formula, system, theory, remark, isotropic C1̄3 hyperfine coupling of the atom with the most spin at charge state +1 [MHz]
C interstitial near the SiO₂/4H-SiC(11̄00) interface, "6.2 Å into the 4H-SiC from interface 2, bonded to 1 C + 2 Si at charge +2, bonded to 4 Si at charge -2", DFT-HSE06, one site in one model; this method missed its lab check, 24.9